Computed values

| Crystal | Space group | Case | Functional | Remark | Result |
|---|---|---|---|---|---|
| trigonal ordered In$_{0.375}$Ga$_{0.625}$Se | #156 | Sn-for-Ga substitution (site 4 of 5), 1 in 15 | r2SCAN+rVV10 | doubtful | total spin magnetic moment of the cell 0.333 μB; largest atomic spin magnetic moment 0.053 μB |
| rhombohedral Cs$_3$F$_6$Rh | #148 | neutral Rh interstitial, 30-atom cell | GGA-PBEsol | - | total spin magnetic moment of the cell 1.001 μB; largest atomic spin magnetic moment 0.858 μB |
| M-YTaO4 | C2/c | As substituting for O (3-fold site), 1 in 16 | r²SCAN | - | total spin magnetic moment of the cell 1 μB |
| Y2VO5 | C2/c | Nb substituting for V, 1 in 4 | r²SCAN | - | total spin magnetic moment of the cell 4 μB; largest atomic spin magnetic moment 1.463 μB |
| triclinic AgBiP$_2$S$_6$ | #2 | As-for-S substitution (site 2 of 6), 1 in 24 | r²SCAN | - | total spin magnetic moment of the cell 1 μB; largest atomic spin magnetic moment 0.299 μB |
| BrCaO | - | Te-for-Br substitution in a sheet, 1 in 8 | r2SCAN+rVV10 | - | total spin magnetic moment of the cell 1 μB; largest atomic spin magnetic moment 0.636 μB |
| BaPdCl4 | Pbcn | Sb substituting for Pd, 1 in 4 | MS-PBEl | - | total spin magnetic moment of the cell 1.002 μB; largest atomic spin magnetic moment 0.656 μB |
| orthorhombic ClH$_2$LiO | #51 | P-for-O substitution, 1 in 8 | BLYP | - | total spin magnetic moment of the cell 1 μB; largest atomic spin magnetic moment 0.387 μB |
| ε-indium(II) selenide | - | Ru-for-Se substitution (site 1 of 2), 1 in 16 | r2SCAN+rVV10 | - | total spin magnetic moment of the cell 2 μB; largest atomic spin magnetic moment 1.778 μB |
| triclinic NiO$_{10}$Te$_2$V$_2$ | #2 | neutral missing O atom (next to 1 Te and 2 V), 30-atom cell | GGA-PBEsol | - | total spin magnetic moment of the cell 4 μB; largest atomic spin magnetic moment 1.460 μB |
| FrRbMnF5 | Pmmm | Co substituting for Mn, 1 in 4 | GGA-PBEsol | - | total spin magnetic moment of the cell 0.000 μB; largest atomic spin magnetic moment 3.268 μB |
| fergusonite YNbO4 | C2/c | Sn substituting for Nb, 1 in 4 | GGA-PBEsol | - | total spin magnetic moment of the cell 1 μB; largest atomic spin magnetic moment 0.196 μB |
| 2H-CuAlO2 | P63/mmc | As substituting for O, 1 in 16 | r2SCAN+rVV10 | - | total spin magnetic moment of the cell 1 μB; largest atomic spin magnetic moment 0.206 μB |
| triclinic AlPSSe$_3$ | #1 | Sb-for-S substitution, 1 in 8 | r2SCAN+D4 | - | total spin magnetic moment of the cell 1 μB; largest atomic spin magnetic moment 0.311 μB |
| rock-salt CaO | Fm-3m | Re substituting for Ca, 1 in 16 | DFT-LDA | - | total spin magnetic moment of the cell 1 μB; largest atomic spin magnetic moment 0.795 μB |
| tetragonal zinc selenogallate | #111 | Bi-for-Se substitution, 1 in 16 | HLE17 | - | total spin magnetic moment of the cell 0.993 μB; largest atomic spin magnetic moment 0.384 μB |
| Cu2CdSnTe4 | I-42m | W substituting for Cd, 1 in 4 | N12 | doubtful: the moment doesn't fit the electron count, so bands are partly filled on this k-mesh | total spin magnetic moment of the cell 0.754 μB; largest atomic spin magnetic moment 0.449 μB |
| orthorhombic AuBr$_3$Rb$_4$ | #65 | neutral Br interstitial, 32-atom cell | r2SCAN+D3(BJ)-ATM | - | total spin magnetic moment of the cell 1 μB; largest atomic spin magnetic moment 0.182 μB |
| CuSiO3 | Pmma | Sb substituting for Cu, 1 in 8 | DSH | not the ground state | total spin magnetic moment of the cell 6 μB; largest atomic spin magnetic moment 0.886 μB |
| α-sodium vanadium trioxide | - | N-for-O substitution (2-fold site), 1 in 24 | GGA-PBEsol | - | total spin magnetic moment of the cell 1 μB; largest atomic spin magnetic moment 0.523 μB |
| tetragonal NaGaTe₂ | I-42d, #122 | silicon on the gallium site (Si(Ga)), substituted fraction x = 1/8 | GGA-PBEsol | doubtful: the moment doesn't fit the electron count, so bands are partly filled on this k-mesh | total spin magnetic moment of the cell 0.704 μB; largest atomic spin magnetic moment 0.110 μB |
| orthorhombic ordered Mg$_{0.25}$Cd$_{0.75}$Se$_{0.5}$Te$_{0.5}$ | #38 | Bi-for-Se substitution, 1 in 8 | PBEsol+D3 | - | total spin magnetic moment of the cell 1 μB; largest atomic spin magnetic moment 0.441 μB |
| monoclinic ordered ZnS$_{0.375}$Se$_{0.25}$Te$_{0.375}$ | #6 | Sb-for-Se substitution (site 2 of 2), 1 in 4 | vdW-DF | doubtful | total spin magnetic moment of the cell 0.332 μB; largest atomic spin magnetic moment 0.150 μB |
| monoclinic Fr$_4$IrO$_4$ | #12 | neutral missing Fr atom (6-fold site), 36-atom cell | MS1 | not the ground state; doubtful | total spin magnetic moment of the cell 11 μB |